First-principles data

The (01-12) facet of Pd6Te (#166) was studied in DFT-r2SCAN, where its surface energy per unit area equals 1.17 J/m².
Within r2SCAN+U, Br2CuO6 (#4) is found to have an incompressibility of 30 GPa.
Cu3Na3P2 (#166) was studied in DFT-r2SCAN, where its largest principal value of the r2SCAN BTE lattice thermal conductivity tensor at room temperature equals 1.55 W/m·K.
In the lab, GeSe3Tl2 (P-1) shows a band gap of 1.7 eV (triclinic). Within DFT-HSE06, GeSe3Tl2 (#2) is found to have a computed electronic band gap of 1.77 eV.
C3NTi4 (#166) was studied in linear response in r2SCAN, where its λep equals 0.25.
GaRhZr4 (#97) was studied in phonons alone in r2SCAN, at 300 K, where its r2SCAN electron mean free path at room temperature, including any spin-orbit correction equals 2.4 nm and its phonon-limited electrical resistivity at room temperature (r2SCAN, including any spin-orbit correction) equals 79.11 μΩ cm.
Within DFT-r2SCAN, the (211) facet of Ag6In2Zn (#136) is found to have a WF of 4.18 eV.
Within DFT-r2SCAN, Co13Ir2 (#2) is found to have a ρ_calc of 11.10 g cm⁻³, an energy relative to competing phases of 21 meV atom⁻¹, a crystal binding energy relative to isolated atoms of 5.03 eV atom⁻¹ and a density of states at the Fermi level of 0.71 per eV per atom.